Simulation summary

[DFT-HSE06] c-In2O3, H at an interstitial site, q = +1: 3rd to 4th shortest H–O interatomic distance = 2.57 Å, H–O bond-stretching force constant k (3rd–4th closest O atoms) = -0.5 eV/Å², separation of hydrogen from its 2nd nearest neighbouring indium atom = 2.57 Å, H–In stretching force constant for the 2nd nearest In atom = 1.8 eV/Å², separation between hydrogen and its 3rd closest neighbouring indium atom = 2.59 Å, k_stretch(H–In) for the 3rd nearest In = 1.7 eV/Å²
[DFT-r2SCAN] monoclinic HfO2 (P21/c), H at an interstitial site, q = -1: separation of hydrogen from its 2nd nearest neighbouring oxygen atom = 2.16 Å, H–O stretching force constant for the 2nd nearest O atom = 3.0 eV/Å², separation between hydrogen and its 3rd closest neighbouring oxygen atom = 2.16 Å, k_stretch(H–O) for the 3rd nearest O = 3.6 eV/Å², d(H–O) for the 4th nearest O atom = 2.23 Å, bond-stretching force constant k between H and its 4th closest O atom = 2.9 eV/Å²